Calculations on the (11-20) face of Ta2Nb2CN in P3m1 (6.2 Å thick) with DFT-HSE06 yield a calculated band-gap energy of 0.00 eV.
Calculations on the Au_In defect in Pd3In intermetallic in Pm-3m (1 of 8 replaced) with DFT-r2SCAN yield a mean density of states in a window of roughly ±0.4 eV centred on E_F of 0.763 states/eV per atom.
Calculations on lanthanum oxide (La2O3) in R-3c with DFT-PBEsol yield a Voigt–Reuss–Hill shear modulus of 41.70 GPa, a VRH Young's modulus of 110.7 GPa, an elastic modulus C11 of 214.9 GPa, an elastic modulus C12 of 123.6 GPa, an elastic modulus C13 of 70.32 GPa and an elastic modulus C33 of 103.8 GPa.
With WC, we obtain for D022 NbAl3 a mean density of states in a window of roughly ±0.4 eV centred on E_F of 0.181 states/eV per atom.
Calculations on the Fe_Nb defect in vanadium niobium tantalum oxide (VNb2TaO8) in P2/m (1 of 4 replaced) with TM yield a mean density of states in a window of roughly ±0.4 eV centred on E_F of 0.271 states/eV per atom, a spin polarisation in the vicinity of the Fermi level of 34.72 %, a total spin magnetic moment of the cell of 8.999 μ_B and a largest local magnetic moment (spin contribution) of 3.556 μ_B.
With DFT-HSE06, we obtain for La4Y4Sc in I4/mmm a mean density of states in a window of roughly ±0.2 eV centred on E_F of 1.365 states/eV per atom.
Calculations on the neutral Sn_Au defect in gold tin antimonide (AuSnSb) in P3m1 (27 atoms per supercell, pure elements as reference) with AM05 (remark: doubtful: it includes the strain energy of another functional's geometry) yield an energy of formation of 0.15 eV.
With DFT-HSE06, we obtain for the (100) surface of In5GaSb6 in C2 (6.8 Å film) (remark: doubtful: it includes the strain energy of another functional's geometry) a surface energy γ of 0.46 J m⁻².
Calculations on Mg3Ir2Cu intermetallic in Cmmm with DFT-PBEsol yield a V/N of 14.7 Å³ per atom.
Calculations on Li2ZnSiSeSTe2 in P1 with DFT-PBEsol yield a Voigt–Reuss–Hill shear modulus of 15.39 GPa, a VRH Young's modulus of 40.67 GPa, a highest Γ-point phonon frequency of the simulation cell of 474.2 cm-1, a ΔH_mix relative to Li2ZnSiSe2Te2 (C2) and Li2ZnSiS2Te2 (C2) of 1.294 meV per atom, a ν_VRH of 0.321 and a longitudinal acoustic velocity (polycrystalline average) of 3.765 km/s.
With DFT-PBEsol, we obtain for a neutral Bi vacancy in Sr2HgPBi in P21/m (30-atom cell, from the pure elements) (remark: doubtful: it relaxed to a cell whose proportions differ from the given one's by over 8%) an energy of formation of 1.57 eV.
With DFT-r2SCAN, we obtain for a neutral Li interstitial in SnHf2MoS8 in C2/m (24-atom cell, from the pure elements) an energy of formation of -2.54 eV.
With DFT-PBEsol, we obtain for the (100) face of V2Mo5 intermetallic in C2/m (9.6 Å thick) a vacuum work function of 4.24 eV.
With DFT (LDA), we obtain for the (100) face of Ag2SiSe3 in Cmc21 (6.0 Å thick) a calculated smallest valence-to-conduction band gap at the same k-point of 1.517 eV.
With PET-OMat-S (machine-learned potential), we obtain for a neutral Cu vacancy (site 4 of 6) in Cu9Al4 in P-43m (52-atom cell, Al-rich) an energy of formation of 0.36 eV.
Calculations on In3N2P in P3m1 with r2SCAN+rVV10+SOC yield a mean density of states in a window of roughly ±0.4 eV centred on E_F of 0.066 states/eV per atom.